DFT results

Calculations on Ba2SrEuPd4Zn4 (#12) with MACE-MPA-0 (machine-learned potential) yield an atomic volume of 26 A^3/atom.

Calculations on substitutional Ca on the Pd site (Ca_Pd) (site 2 of 2) in TiAl3-type TaPd3 (1 out of 27) with PBEsol yield a DOS within ~0.4 eV of EF of 0.459 states/eV per atom.

With SOGGA, we obtain for ScVIr6 intermetallic (#123) a DOS within ~0.4 eV of EF of 0.753 states/eV per atom and an excess enthalpy over a mechanical mixture of Pm-3m VIr3 and Pm-3m ScIr3 of -19.47 meV per atom.

With HSE06, we obtain for Y6Sc6ON11 (#5) (dopant pair: middle) (remark: doubtful: it includes the strain energy of another functional's geometry) an E_int of the pair (< 0 for attraction) of 0.351 eV.

Calculations on the (010) face of rubidium iridium oxide Rb4IrO4 (#12) (film thickness 6.5 Å) with LDA yield a CBM depth below vacuum of 0.6 eV.

Calculations on the neutral O interstitial (O_i) in ordered Ga0.75Al0.25N (#42) (32-atom cell, μi = μi(pure element)) with LDA (remark: doubtful: it includes the strain energy of another functional's geometry) yield an E_form of 1.3 eV.

Calculations on a neutral N vacancy defect (Vac_N) (site 1 of 4) in tantalum chromium nitride Ta3Cr5N4 (#99) (48-atom cell, μi = μi(pure element)) with MACE-MPA-0 (machine-learned potential) yield an E_form of 2.1 eV.

Calculations on a neutral H vacancy defect (Vac_H) in potassium strontium rhodium hydride KSrRhH6 (#216) (36-atom cell, μi = μi(pure element)) with r²SCAN yield an E_form of 1.4 eV.

With PBEsol, we obtain for substitutional Sn on the Ga site (Sn_Ga) in titanium gold gallium carbide Ti4AuGaC2 (#187) (1 out of 4) a DOS within ~0.4 eV of EF of 0.563 states/eV per atom.

With HSE06, we obtain for substitutional Bi on the Se site (Bi_Se) (4-fold site) in calcium yttrium selenide CaY2Se4 (#10) (1 out of 16) an a of 7.099 Å, a b lattice parameter of 4.113 Å, a unit-cell parameter c of 7.296 Å, an average distance from the impurity site to the 4 nearest atoms of 3.192 Å and a change in cell volume per atom of 1.312 %.

Calculations on Sc2AuGa3 intermetallic (#156) with r²SCAN-L yield a DOS within ~0.2 eV of EF of 0.243 states/eV per atom.

With HSE06, we obtain for neutral Sn on the Ni site (Sn_Ni) in nickel indium tin selenide Ni3InSnSe2 (#166) (simulation box of 28 atoms) a DOS within ~0.4 eV of EF of 0.312 states/eV per atom.

Calculations on substitutional Zn on the In site (Zn_In) in ordered Zr3In0.5Al0.5 (#123) (1 out of 4) with r²SCAN yield a DOS within ~0.4 eV of EF of 0.836 states/eV per atom.

With HSE06, we obtain for the (100) surface of Zr3Cr2N5 (C2/m) (4.4 Å film) (remark: doubtful) a work function of 4.1 eV.

With SOGGA, we obtain for the magnesium nickel phosphide MgNi4P2 (#166) (remark: doubtful: it includes the strain energy of another functional's geometry) a formation energy per atom of -0.5 eV/atom.

With HSE06, we obtain for the (101) face of MnCo5 intermetallic (#123) (film thickness 4.7 Å) a work function of 4.2 eV.